Computed values

Compound  Symmetry  System  Functional  Remark  Result
2H-AlN  -  aluminum-site yttrium (YAl), charge +1, spin 1/2, about Cs symmetry, nucleus: Al with 4 N at 1.87 to 1.90 Å, 4.53 Å from the atom with the most spin, mean of 2 alike  DFT-HSE06  -  quadrupole coupling eQVzz/h of ²⁷Al -2.77 MHz; field-gradient asymmetry η 0.48; net spin on the atom (in its Voronoi cell) 0.005 electrons; net p spin on the atom (in its PAW sphere) 0.004 electrons; net d spin on the atom (in its PAW sphere) 0.002 electrons
α-cristobalite SiO2(101) with 4.9 single silanols per nm²  -  reaction O-H* + SnEt4 → O-SnEt3* + C2H6 (first ligand exchange), 1.63 nm² cell  r2SCAN+rVV10  -  highest occupied level of the slab (after the step, with any gaseous product gone, relative to vacuum) -6.25 eV; lowest unoccupied level of the slab (after the step, with any gaseous product gone, relative to vacuum) -1.03 eV; change in the cell's outward dipole (after the step, with any gaseous product gone, from the surface before the step) 0.62 e Å
6-atom Ni cluster on bare CoSi2(111), ending in a Si-Co-Si trilayer  -  energetically best mounded or standing shape  r2SCAN+rVV10  -  shortest Ni-Ni distance within the cluster 2.27 Å; shortest distance to a surface Si atom 2.22 Å; net Bader charge on the cluster -1.15 e; net Hirshfeld spin moment on the cluster 2.7 μB; adhesion energy against the free cluster frozen in this shape (positive if bound) 16.60 eV
bare Si(001)-(2×1) surface with rebonded SB steps  -  reaction NH3(g) → NH2* + H* (dissociative adsorption) at the two atoms of the upper terrace's last dimer (bare Si and bare Si), A = 4.73 nm² per surface cell  transition-state theory on HSE06-D3(BJ)//r2SCAN+rVV10  r2SCAN+rVV10 missed its lab check on barriers; the steps were kept buckled, though a level form with spins is lower in some methods  log10 of the rate of crossing the barrier in s⁻¹ (from the gas at 1 Torr, per free site, 800 °C) 4.6; log10 of the rate of crossing the barrier in s⁻¹ (from the gas at 1 Torr, per free site, 1000 °C) 4.4; log10 of the rate constant of crossing the barrier in s⁻¹ (from the adsorbed state, 400 °C) 5.2; log10 of the rate constant of crossing the barrier in s⁻¹ (from the adsorbed state, 600 °C) 6.9; log10 of the rate constant of crossing the barrier in s⁻¹ (from the adsorbed state, 800 °C) 8.0; log10 of the rate constant of crossing the barrier in s⁻¹ (from the adsorbed state, 1000 °C) 8.7
o-HfO2  Pca21, no. 29  hafnium-site lanthanum (LaHf), charge 0, spin 1/2, about C1 symmetry, nucleus: O with 3 Hf at 2.11 to 2.24 Å and 1 La at 2.43 Å, 4.66 Å from the atom with the most spin  DD-PBE0 on HSE06 geometries  a lower, rearranged state exists; the electron may be partly the host's own  isotropic ¹⁷O hyperfine coupling a -3.62 MHz; axial ¹⁷O hyperfine coupling b (A∥ = a + 2b) -3.13 MHz; quadrupole coupling eQVzz/h of ¹⁷O -1.58 MHz; net spin on the atom (in its Voronoi cell) 0.018 electrons
4H-SiC  -  complex of antisite silicon on the carbon sublattice and a nitrogen interstitial defect (Si_{C}–N_{i}), 4H polytype, charge +1, C1 symmetry, local vibrational mode: the highest of 5  DFT-r2SCAN  -  harmonic wavenumber 1131 cm-1; harmonic wavenumber (¹⁵N in place of ¹⁴N at the defect's N) 1101 cm-1; harmonic wavenumber (³⁰Si in place of ²⁸Si at the defect's Si) 1129 cm-1
wurtzite GaN  -  antisite nitrogen on the gallium sublattice (NGa), -2 charge state, S = 1, near-C1 symmetry  DFT-HSE06  the state is in doubt; the ground state is unsure  net spin on all the Ga atoms 0.17 electrons; net spin on all the N atoms 1.83 electrons
sphalerite ZnTe  -  tellurium-site arsenic (AsTe), charge state -1, free-carrier scattering neglected, defect concentration 1 × 10²⁰ cm⁻³  HSE06 (partly with r2SCAN force constants) + T-matrix and Boltzmann transport  the same calculation in r2SCAN missed its lab check on dopants that give free carriers; the defect's scattering is probably a little low  lattice thermal conductivity at 300 K (free paths limited by boundaries to 20 nm) 2.73 W/(m K); lattice thermal conductivity at 300 K (free paths limited by boundaries to 100 nm) 5.73 W/(m K); lattice thermal conductivity at 300 K (free paths limited by boundaries to 1000 nm) 11.3 W/(m K)